LAK run on tin lead cadmium sulfide (Sn₂PbCdS₄) [P4/mmm] (remark: doubtful: it includes the strain energy of another functional's geometry) finished: mixing energy relative to Sn₃CdS₄ and Pb₃CdS₄ in the Pm3̄m structure = 2.323 meV atom⁻¹
r2SCAN run on Ba-Au-Cu compound Ba₂AuCu, (112̄0)-oriented film, approx. thickness 9 Å, Pt instead of the outermost Au finished: calculated energy band gap = 0.00 eV